{"formula": "lanthanum gallium nitride (La2GaN3)", "sg": "C2/c", "case": "(001) facet, 17.8 Å film", "xc": "r2SCAN+D3(BJ)-ATM+SOC", "CBM depth below vacuum [eV]": 2.05}
{"formula": "HfZr3SiC2", "sg": "Cmcm", "xc": "r2SCAN+SOC", "mean density of states in a window of roughly ±0.4 eV centred on EF [states/eV per atom]": 0.431}
{"formula": "calcium zirconium tantalum nitride (Ca4Zr3TaN8)", "sg": "R-3m", "case": "substitutional hafnium on the zirconium site (HfZr), 1 in 6", "xc": "r2SCAN+D3(BJ)", "mean density of states in a window of roughly ±0.4 eV centred on EF [states/eV per atom]": 0.127}
{"formula": "Hf2PtSe3Te3", "case": "substitutional bromine on the selenium site (BrSe) (site 2 of 3) in a sheet, 1 in 9", "xc": "LDA", "remark": "doubtful: it includes the strain energy of another functional's geometry", "energy of substitution [eV]": -0.95}
{"formula": "Fe3Ni5 intermetallic", "sg": "Cmmm", "xc": "WC", "calculated energy band gap [eV]": 0.00}
{"formula": "UAs", "sg": "Pm-3m", "case": "(110) surface, 7.3 Å film", "xc": "r2SCAN+SOC", "net magnetization [μB per atom]": 1.45}
{"formula": "Ni4AuIn intermetallic", "sg": "F-43m", "xc": "HSE06", "remark": "not the ground state; doubtful", "mean density of states in a window of roughly ±0.4 eV centred on EF [states/eV per atom]": 0.635}
{"formula": "YMnSiN", "case": "(100) film, about 7 Å thick (on the ordered crystal's own axes), with Fe for the outermost Mn", "xc": "r²SCAN", "mean density of states in a window of roughly ±0.2 eV centred on EF [states/eV per atom]": 0.372, "spin polarisation in the vicinity of the Fermi level [%]": -25.90, "max. atomic spin moment ms [Bohr magnetons]": 2.214}